## Sb2Te3, recoiling Sb atom, tetradymite structure, bonded to 6 Te, 140-atom cell at 0 K, at r2SCAN+rVV10's lattice, kicked along [-1 0.13 0.87 0.07], 18° from pointing at a bonded neighbour, on a line that passes 0.9 Å from the Te atom 2.8 Å ahead
r2SCAN molecular dynamics results
largest single-atom E_kin excluding the struck atom, following a recoil of 6.91 eV: 4.2 eV
largest single-atom E_kin excluding the struck atom, following a recoil of 9.95 eV: 6.3 eV
largest single-atom E_kin excluding the struck atom, following a recoil of 11.9 eV: 7.6 eV
largest single-atom E_kin excluding the struck atom, following a recoil of 14.3 eV: 9.2 eV
largest single-atom E_kin excluding the struck atom, following a recoil of 17.2 eV: 11.1 eV
largest single-atom E_kin excluding the struck atom, following a recoil of 20.6 eV: 13.2 eV

## Si3N4, recoiling N atom, β-Si3N4 structure, on a threefold axis, bonded to 3 Si, 182-atom cell at 0 K, kicked about 3° off the line of one of its bonds, towards that neighbour, 3° from pointing at a bonded neighbour, 87° from the c axis, on a line that passes 0.1 Å from the Si atom 1.7 Å ahead
r2SCAN molecular dynamics results
largest single-atom E_kin excluding the struck atom, following a recoil of 11.9 eV: 6.2 eV
largest single-atom E_kin excluding the struck atom, following a recoil of 14.3 eV: 7.9 eV
largest single-atom E_kin excluding the struck atom, following a recoil of 17.2 eV: 9.8 eV
largest single-atom E_kin excluding the struck atom, following a recoil of 20.6 eV: 12.1 eV
largest single-atom E_kin excluding the struck atom, following a recoil of 24.8 eV: 15.2 eV
largest single-atom E_kin excluding the struck atom, following a recoil of 29.7 eV: 18.7 eV